Simulation summary

proton bound to O at the 180° domain wall on (11-20) in R3c LiNbO3, Y domain wall, defect in charge state +1 at fractional (0.25, 0.625, 0.875) of the non-polar rhombohedral parent cell, 82 Å² of wall area per defect; HSE06 on r2SCAN+rVV10 geometries (remark: not checked against measurements; the defect changes its form as the wall passes; uncorrected for its images' field, which can attract the wall); binding energy to the wall (positive if they attract): 0.056 eV; size of its energy difference between the two domains: 0.014 eV
substitutional Ga on the Zn site at the 180° domain wall lying in the (11-20) plane of wurtzite ZnO, armchair inversion domain boundary, charge state +1, one defect per 116 Å² of wall area; r2SCAN on r2SCAN+rVV10 geometries (remark: not checked against measurements; uncorrected for its images' field, which can attract the wall); binding energy to the wall (positive if they attract): 0.033 eV; size of its energy difference between the two domains: 0.001 eV
nitrogen substituted on the oxygen site at the 180° domain wall on (100) in ferroelectric Pca2_1 ZrO2, defect of charge -1 at the 3-coordinated O site (0.25, 0.75, 0.25) in paraelectric parent coordinates, one per 51 Å² of wall, tetragonal pattern unreversed, polar layers unshifted; r2SCAN+rVV10 (remark: not checked against measurements; the fixed cell favours places midway through a step; uncorrected for its images' field, which can attract the wall); binding energy to the wall (positive if they attract): 0.104 eV
substitutional O on the N site at the 180° domain wall lying in the (10-10) plane of wurtzite AlN, IDB* (zigzag), biaxial (0001) strain of +4%, defect charge state +1, areal density on the wall 1/(94 Å²); LDA on r2SCAN+rVV10 geometries (remark: not checked against measurements; uncorrected for its images' field, which can attract the wall); binding energy to the wall (positive if they attract): 0.095 eV; size of its energy difference between the two domains: 0.000 eV